Within r2SCAN+rVV10, U₂LaNa₃Se₆ [C2/m] is found to have a sizes of spin moments (with spin-orbit coupling, U) of 2.51 μB and a net spin moment (with spin-orbit coupling) of 5.78 μB per formula unit.

Within r2SCAN + SOC, Pt(NH₃)₂(OH)Cl·H₂O [P2₁/c] is found to have a valence spin splitting of 0.00 meV, a valence spin splitting coefficient α of 0.00 eV Å, a conduction spin splitting of 0.00 meV and a conduction spin splitting coefficient α of 0.00 eV Å.